Computed values

[r2SCAN+rVV10] C12H12N2O2 (space group C2/c): mean Bader atomic volume of carbon = 9.9 Å3, mean Bader atomic volume of hydrogen = 5.8 Å3, mean Bader atomic volume of oxygen = 14.9 Å3, mean Bader atomic volume of nitrogen = 9.0 Å3
[DFT (r2SCAN)] orthorhombic lanthanum silver silicide La2AgSi (space group Amm2): mean Bader atomic volume of lanthanum = 26.0 Å3, mean Bader atomic volume of silver = 28.9 Å3, mean Bader atomic volume of silicon = 30.2 Å3